Relaxed structures from a DFT study of an adlayer of atomic Al on Al/Cu-terminated η2-CuAl(001) (axes b < c < a)

They can include metastable forms and reference structures, such as a clean host or a free molecule. Learned potentials proposed many of the starting structures, and made any amorphous part.

A slab (Al80Cu55), relaxed in rev-vdW-DF2 with the first 80 atoms held:
135
Lattice="11.861 0 0 -5.7262 10.3872 0 0 0 27.5" pbc="T T F"
Al 3.222 1.439 6
Cu 5.719 1.651 6.026
Al -0.295 3.516 6
Cu 2.202 3.728 6.026
Al 8.048 5.594 6
Cu -1.315 5.806 6.026
Al 4.531 7.671 6
Cu 7.028 7.883 6.026
Al 1.013 9.749 6
Cu 3.511 9.961 6.026
Al 8.217 1.863 6.053
Al 4.699 3.94 6.053
Al 1.182 6.018 6.053
Al -2.335 8.095 6.053
Al 6.008 10.173 6.053
Cu 1.074 1.818 7.314
Cu 9.417 3.895 7.314
Cu 5.9 5.973 7.314
Cu 2.382 8.05 7.314
Cu -1.135 10.128 7.314
Cu 10.333 1.429 7.399
Cu 6.815 3.507 7.399
Cu 3.298 5.584 7.399
Cu -0.219 7.662 7.399
Cu -3.737 9.739 7.399
Al 5.745 1.694 8.638
Al 2.228 3.772 8.638
Al -1.29 5.849 8.638
Al 7.054 7.926 8.638
Al 3.536 10.004 8.638
Al 2.954 0.985 8.86
Al -0.563 3.063 8.86
Al 7.78 5.14 8.86
Al 4.263 7.217 8.86
Al 0.745 9.295 8.86
Al 0.163 0.276 9.083
Al 8.507 2.353 9.083
Al 4.989 4.431 9.083
Al 1.472 6.508 9.083
Al -2.046 8.586 9.083
Cu 7.436 0.541 10.321
Cu 3.919 2.618 10.321
Cu 0.401 4.696 10.321
Cu -3.116 6.773 10.321
Cu 5.227 8.851 10.321
Cu 4.834 0.152 10.406
Cu 1.317 2.229 10.406
Cu -2.201 4.307 10.406
Cu 6.143 6.384 10.406
Cu 2.625 8.462 10.406
Al 9.552 0.107 11.668
Cu 0.189 0.319 11.694
Al 2.686 0.531 11.72
Al 6.035 2.185 11.668
Cu 8.532 2.397 11.694
Al -0.832 2.608 11.72
Al 2.517 4.262 11.668
Cu 5.015 4.474 11.694
Al 7.512 4.686 11.72
Al -1 6.34 11.668
Cu 1.497 6.551 11.694
Al 3.995 6.763 11.72
Al -4.518 8.417 11.668
Cu -2.02 8.629 11.694
Al 0.477 8.841 11.72
Cu 7.404 0.486 12.982
Cu 3.886 2.564 12.982
Cu 0.369 4.641 12.982
Cu -3.148 6.718 12.982
Cu 5.195 8.796 12.982
Cu 4.802 0.097 13.067
Cu 1.284 2.175 13.067
Cu -2.233 4.252 13.067
Cu 6.111 6.33 13.067
Cu 2.593 8.407 13.067
Al 0.214 0.362 14.305
Al 8.557 2.44 14.305
Al 5.04 4.517 14.305
Al 1.523 6.595 14.305
Al -1.995 8.672 14.305
Al 3.588 10.09 14.44
Al 5.794 1.778 14.543
Al 2.301 3.82 14.523
Al -1.283 5.938 14.524
Al 7.103 8.01 14.543
Al -0.556 3.075 14.612
Al 4.399 7.199 14.744
Al 0.664 9.403 14.744
Al 2.989 1.04 14.844
Al 7.812 5.198 14.845
Cu 10.255 1.297 15.897
Cu 0.606 5.042 15.93
Cu 7.733 0.814 16.143
Cu 6.797 3.331 16.121
Cu 3.14 5.524 16.061
Cu -0.195 7.493 16.068
Cu 5.321 9.24 16.146
Cu -3.883 9.638 16.12
Cu 4.109 3.008 16.2
Cu -2.867 7.127 16.202
Al 2.575 8.373 16.324
Cu -0.506 3.16 17.037
Al 5.537 1.301 17.339
Al 5.313 4.979 17.313
Al 6.807 7.55 17.337
Al -1.724 9.138 17.31
Al 1.888 3.455 17.41
Al -1.401 5.399 17.415
Al 0.378 0.921 17.503
Cu 2.978 1.087 17.528
Al 8.968 2.853 17.503
Cu 7.857 5.209 17.531
Cu 4.348 7.261 17.479
Cu 0.746 9.399 17.474
Al 9.596 0.184 18.037
Al 1.348 6.28 17.987
Al 6.757 3.244 19.042
Al -3.946 9.556 19.041
Al 4.029 2.998 19.057
Al -2.837 7.054 19.055
Al 2.639 8.486 19.132
Al -0.571 3.05 19.442
Al 3.951 5.84 19.541
Al -0.307 8.345 19.525
Al 6.821 0.419 19.6
Al 5.413 8.263 19.591
Al 4.106 0.37 19.897
Al 6.691 5.86 19.901
Al 1.796 4.287 20.044
Al -0.632 5.719 20.058
Al 11.327 0.409 20.216
Al 8.951 1.81 20.214
Al 1.834 1.627 20.356
Al 8.88 4.472 20.373
Al 1.65 6.809 20.873

A slab (Al80Cu55), relaxed in rev-vdW-DF2 with the first 80 atoms held:
135
Lattice="11.861 0 0 -5.7262 10.3872 0 0 0 27.5" pbc="T T F"
Al 3.222 1.439 6
Cu 5.719 1.651 6.026
Al -0.295 3.516 6
Cu 2.202 3.728 6.026
Al 8.048 5.594 6
Cu -1.315 5.806 6.026
Al 4.531 7.671 6
Cu 7.028 7.883 6.026
Al 1.013 9.749 6
Cu 3.511 9.961 6.026
Al 8.217 1.863 6.053
Al 4.699 3.94 6.053
Al 1.182 6.018 6.053
Al -2.335 8.095 6.053
Al 6.008 10.173 6.053
Cu 1.074 1.818 7.314
Cu 9.417 3.895 7.314
Cu 5.9 5.973 7.314
Cu 2.382 8.05 7.314
Cu -1.135 10.128 7.314
Cu 10.333 1.429 7.399
Cu 6.815 3.507 7.399
Cu 3.298 5.584 7.399
Cu -0.219 7.662 7.399
Cu -3.737 9.739 7.399
Al 5.745 1.694 8.638
Al 2.228 3.772 8.638
Al -1.29 5.849 8.638
Al 7.054 7.926 8.638
Al 3.536 10.004 8.638
Al 2.954 0.985 8.86
Al -0.563 3.063 8.86
Al 7.78 5.14 8.86
Al 4.263 7.217 8.86
Al 0.745 9.295 8.86
Al 0.163 0.276 9.083
Al 8.507 2.353 9.083
Al 4.989 4.431 9.083
Al 1.472 6.508 9.083
Al -2.046 8.586 9.083
Cu 7.436 0.541 10.321
Cu 3.919 2.618 10.321
Cu 0.401 4.696 10.321
Cu -3.116 6.773 10.321
Cu 5.227 8.851 10.321
Cu 4.834 0.152 10.406
Cu 1.317 2.229 10.406
Cu -2.201 4.307 10.406
Cu 6.143 6.384 10.406
Cu 2.625 8.462 10.406
Al 9.552 0.107 11.668
Cu 0.189 0.319 11.694
Al 2.686 0.531 11.72
Al 6.035 2.185 11.668
Cu 8.532 2.397 11.694
Al -0.832 2.608 11.72
Al 2.517 4.262 11.668
Cu 5.015 4.474 11.694
Al 7.512 4.686 11.72
Al -1 6.34 11.668
Cu 1.497 6.551 11.694
Al 3.995 6.763 11.72
Al -4.518 8.417 11.668
Cu -2.02 8.629 11.694
Al 0.477 8.841 11.72
Cu 7.404 0.486 12.982
Cu 3.886 2.564 12.982
Cu 0.369 4.641 12.982
Cu -3.148 6.718 12.982
Cu 5.195 8.796 12.982
Cu 4.802 0.097 13.067
Cu 1.284 2.175 13.067
Cu -2.233 4.252 13.067
Cu 6.111 6.33 13.067
Cu 2.593 8.407 13.067
Al 0.214 0.362 14.305
Al 8.557 2.44 14.305
Al 5.04 4.517 14.305
Al 1.523 6.595 14.305
Al -1.995 8.672 14.305
Al 2.284 3.878 14.448
Al 5.784 1.759 14.505
Al -1.26 5.872 14.536
Al 7.089 7.985 14.546
Al 3.571 10.075 14.54
Al 4.283 7.276 14.705
Al 2.976 1.034 14.802
Al -0.5 3.08 14.809
Al 7.796 5.215 14.787
Al 0.781 9.366 14.807
Cu -0.268 7.508 15.945
Cu 6.71 3.369 16.049
Cu 3.232 5.471 15.969
Cu 7.655 0.901 16.129
Cu 4.133 3.01 16.141
Cu -2.897 7.159 16.13
Cu 5.433 9.269 16.107
Cu -3.853 9.616 16.067
Cu 10.224 1.29 16.16
Cu 0.674 5.023 16.163
Al 1.798 2.956 16.933
Al 8.995 3.326 16.896
Al 5.362 5.138 17.207
Cu 4.3 7.385 17.193
Al 5.48 1.21 17.276
Al 1.778 7.029 17.303
Al -1.689 9.038 17.293
Cu 7.806 5.404 17.424
Cu 3.038 0.968 17.472
Al -1.311 5.659 17.499
Cu 0.8 9.298 17.515
Al 3.299 9.699 17.525
Cu -0.528 3.164 17.609
Al 6.845 7.789 17.561
Al 0.342 0.639 17.681
Al 6.825 3.156 18.762
Al 3.91 3.457 18.772
Al 1.259 4.757 18.848
Al 9.639 1.676 18.909
Al -2.88 7.122 19.138
Al 3.623 6.048 19.269
Al 7.002 0.531 19.444
Al 4.836 8.422 19.388
Al -3.401 9.817 19.357
Al 9.038 4.38 19.598
Al 1.831 2.105 19.779
Al 6.467 5.706 19.769
Al 1.935 8.138 19.8
Al -0.688 8.842 19.813
Al 4.337 1.129 19.966
Al -0.644 6.078 20.212
Al -0.487 3.294 20.431
Al -0.146 0.357 20.456
Al 7.068 8.137 20.82
Al 3.406 10.213 20.834

A slab (Al81Cu55), relaxed in rev-vdW-DF2 with the first 80 atoms held:
136
Lattice="11.861 0 0 -5.7262 10.3872 0 0 0 27.5" pbc="T T F"
Al 3.222 1.439 6
Cu 5.719 1.651 6.026
Al -0.295 3.516 6
Cu 2.202 3.728 6.026
Al 8.048 5.594 6
Cu -1.315 5.806 6.026
Al 4.531 7.671 6
Cu 7.028 7.883 6.026
Al 1.013 9.749 6
Cu 3.511 9.961 6.026
Al 8.217 1.863 6.053
Al 4.699 3.94 6.053
Al 1.182 6.018 6.053
Al -2.335 8.095 6.053
Al 6.008 10.173 6.053
Cu 1.074 1.818 7.314
Cu 9.417 3.895 7.314
Cu 5.9 5.973 7.314
Cu 2.382 8.05 7.314
Cu -1.135 10.128 7.314
Cu 10.333 1.429 7.399
Cu 6.815 3.507 7.399
Cu 3.298 5.584 7.399
Cu -0.219 7.662 7.399
Cu -3.737 9.739 7.399
Al 5.745 1.694 8.638
Al 2.228 3.772 8.638
Al -1.29 5.849 8.638
Al 7.054 7.926 8.638
Al 3.536 10.004 8.638
Al 2.954 0.985 8.86
Al -0.563 3.063 8.86
Al 7.78 5.14 8.86
Al 4.263 7.217 8.86
Al 0.745 9.295 8.86
Al 0.163 0.276 9.083
Al 8.507 2.353 9.083
Al 4.989 4.431 9.083
Al 1.472 6.508 9.083
Al -2.046 8.586 9.083
Cu 7.436 0.541 10.321
Cu 3.919 2.618 10.321
Cu 0.401 4.696 10.321
Cu -3.116 6.773 10.321
Cu 5.227 8.851 10.321
Cu 4.834 0.152 10.406
Cu 1.317 2.229 10.406
Cu -2.201 4.307 10.406
Cu 6.143 6.384 10.406
Cu 2.625 8.462 10.406
Al 9.552 0.107 11.668
Cu 0.189 0.319 11.694
Al 2.686 0.531 11.72
Al 6.035 2.185 11.668
Cu 8.532 2.397 11.694
Al -0.832 2.608 11.72
Al 2.517 4.262 11.668
Cu 5.015 4.474 11.694
Al 7.512 4.686 11.72
Al -1 6.34 11.668
Cu 1.497 6.551 11.694
Al 3.995 6.763 11.72
Al -4.518 8.417 11.668
Cu -2.02 8.629 11.694
Al 0.477 8.841 11.72
Cu 7.404 0.486 12.982
Cu 3.886 2.564 12.982
Cu 0.369 4.641 12.982
Cu -3.148 6.718 12.982
Cu 5.195 8.796 12.982
Cu 4.802 0.097 13.067
Cu 1.284 2.175 13.067
Cu -2.233 4.252 13.067
Cu 6.111 6.33 13.067
Cu 2.593 8.407 13.067
Al 0.214 0.362 14.305
Al 8.557 2.44 14.305
Al 5.04 4.517 14.305
Al 1.523 6.595 14.305
Al -1.995 8.672 14.305
Al 5.816 1.809 14.428
Al 2.296 3.853 14.46
Al -1.226 5.935 14.496
Al 7.054 7.981 14.546
Al 3.57 10.035 14.562
Al 2.993 1.047 14.796
Al -0.504 3.131 14.826
Al 7.834 5.178 14.784
Al 4.312 7.31 14.816
Al 0.749 9.352 14.812
Cu 10.249 1.306 16
Cu 6.714 3.366 16.012
Cu 3.259 5.445 15.972
Cu -3.807 9.582 16.008
Cu 7.659 0.9 16.147
Cu -2.914 7.143 16.062
Cu -0.377 7.551 16.108
Cu 4.187 3.054 16.216
Cu 0.679 5.084 16.151
Cu 5.473 9.225 16.256
Al 5.349 1.028 16.936
Al 5.47 5.277 17.045
Al 1.904 7.188 17.012
Al 1.898 3.184 17.073
Al 8.841 2.958 17.231
Al -1.511 5.399 17.251
Al 0.45 0.827 17.388
Cu 2.966 1.019 17.41
Cu 7.872 5.237 17.432
Cu -0.532 3.139 17.543
Cu 4.328 7.396 17.545
Al 3.294 9.732 17.5
Al 7.049 7.662 17.608
Al -1.936 8.999 17.644
Cu 0.74 9.334 17.561
Al 5.695 3.196 18.767
Al 7.366 1.064 18.927
Al -0.148 7.276 18.909
Al 1.325 4.997 18.967
Al 5.476 9.355 19.041
Al 10.107 1.633 19.307
Al 3.968 5.46 19.356
Al -2.781 6.428 19.373
Al 4.662 0.709 19.527
Al 3.111 2.842 19.468
Al 2.583 7.71 19.542
Al 1.936 0.165 19.593
Al 8.188 3.661 19.806
Al 6.53 5.665 19.771
Al -1.095 4.408 19.962
Al 0.607 2.476 20.185
Al -1.865 8.71 20.506
Al 0.752 9.384 20.511
Al -4.478 8.133 20.572
Al 3.377 10.021 20.791
Al 4.827 7.569 21.067

A slab (Al81Cu55), relaxed in rev-vdW-DF2 with the first 80 atoms held:
136
Lattice="11.861 0 0 -5.7262 10.3872 0 0 0 27.5" pbc="T T F"
Al 3.222 1.439 6
Cu 5.719 1.651 6.026
Al -0.295 3.516 6
Cu 2.202 3.728 6.026
Al 8.048 5.594 6
Cu -1.315 5.806 6.026
Al 4.531 7.671 6
Cu 7.028 7.883 6.026
Al 1.013 9.749 6
Cu 3.511 9.961 6.026
Al 8.217 1.863 6.053
Al 4.699 3.94 6.053
Al 1.182 6.018 6.053
Al -2.335 8.095 6.053
Al 6.008 10.173 6.053
Cu 1.074 1.818 7.314
Cu 9.417 3.895 7.314
Cu 5.9 5.973 7.314
Cu 2.382 8.05 7.314
Cu -1.135 10.128 7.314
Cu 10.333 1.429 7.399
Cu 6.815 3.507 7.399
Cu 3.298 5.584 7.399
Cu -0.219 7.662 7.399
Cu -3.737 9.739 7.399
Al 5.745 1.694 8.638
Al 2.228 3.772 8.638
Al -1.29 5.849 8.638
Al 7.054 7.926 8.638
Al 3.536 10.004 8.638
Al 2.954 0.985 8.86
Al -0.563 3.063 8.86
Al 7.78 5.14 8.86
Al 4.263 7.217 8.86
Al 0.745 9.295 8.86
Al 0.163 0.276 9.083
Al 8.507 2.353 9.083
Al 4.989 4.431 9.083
Al 1.472 6.508 9.083
Al -2.046 8.586 9.083
Cu 7.436 0.541 10.321
Cu 3.919 2.618 10.321
Cu 0.401 4.696 10.321
Cu -3.116 6.773 10.321
Cu 5.227 8.851 10.321
Cu 4.834 0.152 10.406
Cu 1.317 2.229 10.406
Cu -2.201 4.307 10.406
Cu 6.143 6.384 10.406
Cu 2.625 8.462 10.406
Al 9.552 0.107 11.668
Cu 0.189 0.319 11.694
Al 2.686 0.531 11.72
Al 6.035 2.185 11.668
Cu 8.532 2.397 11.694
Al -0.832 2.608 11.72
Al 2.517 4.262 11.668
Cu 5.015 4.474 11.694
Al 7.512 4.686 11.72
Al -1 6.34 11.668
Cu 1.497 6.551 11.694
Al 3.995 6.763 11.72
Al -4.518 8.417 11.668
Cu -2.02 8.629 11.694
Al 0.477 8.841 11.72
Cu 7.404 0.486 12.982
Cu 3.886 2.564 12.982
Cu 0.369 4.641 12.982
Cu -3.148 6.718 12.982
Cu 5.195 8.796 12.982
Cu 4.802 0.097 13.067
Cu 1.284 2.175 13.067
Cu -2.233 4.252 13.067
Cu 6.111 6.33 13.067
Cu 2.593 8.407 13.067
Al 0.214 0.362 14.305
Al 8.557 2.44 14.305
Al 5.04 4.517 14.305
Al 1.523 6.595 14.305
Al -1.995 8.672 14.305
Al 5.813 1.789 14.429
Al 2.277 3.852 14.489
Al -1.232 5.924 14.508
Al 7.051 7.976 14.537
Al 3.561 10.044 14.552
Al 2.99 1.045 14.786
Al -0.515 3.124 14.833
Al 7.833 5.171 14.763
Al 4.29 7.303 14.811
Al 0.749 9.329 14.805
Cu 10.231 1.3 16.024
Cu 6.73 3.348 15.99
Cu 3.226 5.459 16.042
Cu -2.912 7.137 16.037
Cu -3.812 9.593 15.984
Cu 7.628 0.891 16.129
Cu 0.641 5.074 16.117
Cu -0.343 7.516 16.114
Cu 4.185 3.04 16.163
Cu 5.471 9.23 16.195
Al 5.297 0.979 16.924
Al 5.533 5.296 16.893
Al 8.833 2.961 17.212
Al 1.945 3.292 17.177
Al 0.462 0.859 17.322
Al -1.514 5.405 17.308
Cu 2.929 1.066 17.43
Cu 7.897 5.232 17.417
Al 1.894 7.085 17.389
Al 3.213 9.599 17.411
Cu 4.398 7.39 17.531
Cu -0.54 3.126 17.639
Al 7.09 7.679 17.603
Al -1.977 9.029 17.593
Cu 0.713 9.282 17.56
Al 5.426 3.144 18.687
Al 3.58 5.297 18.826
Al 7.226 0.996 18.873
Al -0.363 7.27 18.873
Al 5.447 9.398 18.923
Al 9.917 1.53 19.24
Al 0.858 4.768 19.164
Al 1.838 0.06 19.539
Al 6.28 5.598 19.548
Al -2.875 6.204 19.535
Al 4.548 0.704 19.592
Al 2.904 2.763 19.681
Al 7.922 3.537 19.733
Al 0.393 2.225 20.319
Al -1.431 4.062 20.408
Al 1.9 6.883 20.432
Al 4.522 7.392 20.52
Al 7.179 8.008 20.488
Al -2.085 8.648 20.461
Al 0.566 9.252 20.477
Al 3.181 9.766 20.483

A slab (Al81Cu55), relaxed in rev-vdW-DF2 with the first 80 atoms held:
136
Lattice="11.861 0 0 -5.7262 10.3872 0 0 0 27.5" pbc="T T F"
Al 3.222 1.439 6
Cu 5.719 1.651 6.026
Al -0.295 3.516 6
Cu 2.202 3.728 6.026
Al 8.048 5.594 6
Cu -1.315 5.806 6.026
Al 4.531 7.671 6
Cu 7.028 7.883 6.026
Al 1.013 9.749 6
Cu 3.511 9.961 6.026
Al 8.217 1.863 6.053
Al 4.699 3.94 6.053
Al 1.182 6.018 6.053
Al -2.335 8.095 6.053
Al 6.008 10.173 6.053
Cu 1.074 1.818 7.314
Cu 9.417 3.895 7.314
Cu 5.9 5.973 7.314
Cu 2.382 8.05 7.314
Cu -1.135 10.128 7.314
Cu 10.333 1.429 7.399
Cu 6.815 3.507 7.399
Cu 3.298 5.584 7.399
Cu -0.219 7.662 7.399
Cu -3.737 9.739 7.399
Al 5.745 1.694 8.638
Al 2.228 3.772 8.638
Al -1.29 5.849 8.638
Al 7.054 7.926 8.638
Al 3.536 10.004 8.638
Al 2.954 0.985 8.86
Al -0.563 3.063 8.86
Al 7.78 5.14 8.86
Al 4.263 7.217 8.86
Al 0.745 9.295 8.86
Al 0.163 0.276 9.083
Al 8.507 2.353 9.083
Al 4.989 4.431 9.083
Al 1.472 6.508 9.083
Al -2.046 8.586 9.083
Cu 7.436 0.541 10.321
Cu 3.919 2.618 10.321
Cu 0.401 4.696 10.321
Cu -3.116 6.773 10.321
Cu 5.227 8.851 10.321
Cu 4.834 0.152 10.406
Cu 1.317 2.229 10.406
Cu -2.201 4.307 10.406
Cu 6.143 6.384 10.406
Cu 2.625 8.462 10.406
Al 9.552 0.107 11.668
Cu 0.189 0.319 11.694
Al 2.686 0.531 11.72
Al 6.035 2.185 11.668
Cu 8.532 2.397 11.694
Al -0.832 2.608 11.72
Al 2.517 4.262 11.668
Cu 5.015 4.474 11.694
Al 7.512 4.686 11.72
Al -1 6.34 11.668
Cu 1.497 6.551 11.694
Al 3.995 6.763 11.72
Al -4.518 8.417 11.668
Cu -2.02 8.629 11.694
Al 0.477 8.841 11.72
Cu 7.404 0.486 12.982
Cu 3.886 2.564 12.982
Cu 0.369 4.641 12.982
Cu -3.148 6.718 12.982
Cu 5.195 8.796 12.982
Cu 4.802 0.097 13.067
Cu 1.284 2.175 13.067
Cu -2.233 4.252 13.067
Cu 6.111 6.33 13.067
Cu 2.593 8.407 13.067
Al 0.214 0.362 14.305
Al 8.557 2.44 14.305
Al 5.04 4.517 14.305
Al 1.523 6.595 14.305
Al -1.995 8.672 14.305
Al 5.851 1.795 14.439
Al 2.294 3.856 14.464
Al -1.24 5.936 14.499
Al 7.035 7.968 14.55
Al 3.543 10.055 14.56
Al 2.995 1.036 14.765
Al -0.529 3.109 14.791
Al 7.822 5.159 14.756
Al 4.282 7.308 14.82
Al 0.754 9.356 14.829
Cu 10.182 1.335 16.009
Cu 3.232 5.439 16.044
Cu -2.938 7.144 16.039
Cu -3.823 9.587 15.994
Cu 4.226 3.007 16.131
Cu 6.806 3.315 16.056
Cu 0.642 5.07 16.084
Cu -0.331 7.512 16.114
Cu 7.675 0.899 16.237
Cu 5.434 9.251 16.207
Al 5.336 0.948 16.93
Al 5.529 5.253 16.886
Al 1.988 3.297 17.145
Al 0.451 0.902 17.177
Al -1.546 5.399 17.245
Cu 2.962 1.065 17.349
Cu -0.519 3.165 17.446
Cu 7.876 5.235 17.371
Al 1.913 7.052 17.427
Cu 4.418 7.355 17.513
Al 3.213 9.568 17.464
Al 8.834 2.829 17.603
Al 7.025 7.721 17.62
Al -1.946 9.002 17.563
Cu 0.707 9.244 17.615
Al 5.421 3.101 18.663
Al 3.565 5.192 18.821
Al -0.371 7.203 18.887
Al 7.256 0.922 18.974
Al 5.351 9.622 19.027
Al 0.861 4.702 19.128
Al -3.849 10.309 19.301
Al 6.279 5.535 19.525
Al -2.965 6.223 19.47
Al 4.563 0.663 19.582
Al 0.151 1.992 19.733
Al 2.795 2.614 19.672
Al -1.571 4.031 19.871
Al 7.718 3.426 20.181
Al 4.491 7.319 20.298
Al 1.874 6.761 20.484
Al 7.082 8.042 20.456
Al -2.162 8.602 20.453
Al 9.505 1.553 20.598
Al 0.451 9.134 20.576
Al 3.028 9.491 20.565

A slab (Al60Cu55), relaxed in rev-vdW-DF2 with the first 80 atoms held:
115
Lattice="11.861 0 0 -5.7262 10.3872 0 0 0 27.5" pbc="T T F"
Al 3.222 1.439 6
Cu 5.719 1.651 6.026
Al -0.295 3.516 6
Cu 2.202 3.728 6.026
Al 8.048 5.594 6
Cu -1.315 5.806 6.026
Al 4.531 7.671 6
Cu 7.028 7.883 6.026
Al 1.013 9.749 6
Cu 3.511 9.961 6.026
Al 8.217 1.863 6.053
Al 4.699 3.94 6.053
Al 1.182 6.018 6.053
Al -2.335 8.095 6.053
Al 6.008 10.173 6.053
Cu 1.074 1.818 7.314
Cu 9.417 3.895 7.314
Cu 5.9 5.973 7.314
Cu 2.382 8.05 7.314
Cu -1.135 10.128 7.314
Cu 10.333 1.429 7.399
Cu 6.815 3.507 7.399
Cu 3.298 5.584 7.399
Cu -0.219 7.662 7.399
Cu -3.737 9.739 7.399
Al 5.745 1.694 8.638
Al 2.228 3.772 8.638
Al -1.29 5.849 8.638
Al 7.054 7.926 8.638
Al 3.536 10.004 8.638
Al 2.954 0.985 8.86
Al -0.563 3.063 8.86
Al 7.78 5.14 8.86
Al 4.263 7.217 8.86
Al 0.745 9.295 8.86
Al 0.163 0.276 9.083
Al 8.507 2.353 9.083
Al 4.989 4.431 9.083
Al 1.472 6.508 9.083
Al -2.046 8.586 9.083
Cu 7.436 0.541 10.321
Cu 3.919 2.618 10.321
Cu 0.401 4.696 10.321
Cu -3.116 6.773 10.321
Cu 5.227 8.851 10.321
Cu 4.834 0.152 10.406
Cu 1.317 2.229 10.406
Cu -2.201 4.307 10.406
Cu 6.143 6.384 10.406
Cu 2.625 8.462 10.406
Al 9.552 0.107 11.668
Cu 0.189 0.319 11.694
Al 2.686 0.531 11.72
Al 6.035 2.185 11.668
Cu 8.532 2.397 11.694
Al -0.832 2.608 11.72
Al 2.517 4.262 11.668
Cu 5.015 4.474 11.694
Al 7.512 4.686 11.72
Al -1 6.34 11.668
Cu 1.497 6.551 11.694
Al 3.995 6.763 11.72
Al -4.518 8.417 11.668
Cu -2.02 8.629 11.694
Al 0.477 8.841 11.72
Cu 7.404 0.486 12.982
Cu 3.886 2.564 12.982
Cu 0.369 4.641 12.982
Cu -3.148 6.718 12.982
Cu 5.195 8.796 12.982
Cu 4.802 0.097 13.067
Cu 1.284 2.175 13.067
Cu -2.233 4.252 13.067
Cu 6.111 6.33 13.067
Cu 2.593 8.407 13.067
Al 0.214 0.362 14.305
Al 8.557 2.44 14.305
Al 5.04 4.517 14.305
Al 1.523 6.595 14.305
Al -1.995 8.672 14.305
Al 5.784 1.761 14.536
Al 2.267 3.838 14.536
Al -1.251 5.915 14.535
Al 7.093 7.993 14.534
Al 3.576 10.07 14.535
Al 2.987 1.041 14.762
Al -0.53 3.116 14.76
Al 7.812 5.195 14.76
Al 4.295 7.272 14.76
Al 0.776 9.35 14.76
Cu 10.254 1.296 16.075
Cu 6.736 3.373 16.076
Cu 3.22 5.45 16.076
Cu -0.298 7.528 16.075
Cu -3.815 9.607 16.073
Cu 7.699 0.985 16.185
Cu 4.183 3.065 16.188
Cu 0.664 5.141 16.185
Cu -2.854 7.218 16.184
Cu 5.49 9.295 16.184
Al 0.593 1.003 17.123
Al 8.936 3.081 17.122
Al 5.418 5.156 17.129
Al 1.902 7.236 17.121
Al -1.617 9.312 17.124
Cu 3.051 1.148 17.27
Al 5.522 1.315 17.313
Cu -0.467 3.228 17.267
Al 2.004 3.393 17.313
Cu 7.877 5.304 17.269
Al -1.513 5.472 17.316
Cu 4.36 7.382 17.269
Al 6.83 7.547 17.312
Cu 0.843 9.459 17.267
Al 3.314 9.626 17.315
